Simulation summary

Formula, Space group, Case, Method, Result
LiWRu2(110) surface, #225, -, r²SCAN, vacuum work function 4.36 eV
Mg4CdSe5, I-4, "neutral Se vacancy, Se-rich", r²SCAN+rVV10, energy of formation 3.84 eV
Y11Ge10(101) surface, #139, -, r²SCAN, adsorption energy of the undissociated N2 molecule with the r²SCAN meta-GGA -1.98 eV
Ba7PbAl16O32, #143, -, r²SCAN0, atomic volume 14.6 Å³/atom
MgCdSi2As4, I-4, -, HSE, theoretical Eg (direct) 1.90 eV; theoretical fundamental gap including spin–orbit effects 1.83 eV
ScAuIn, P-62m, -, r²SCAN, net magnetization 0.00 μ_B/atom
VRh2Be(211) surface, #225, -, r²SCAN, specific surface energy 2.29 J m⁻²
Fe7Pt6, #166, -, r²SCAN, lowest antisite pair formation energy 0.07 eV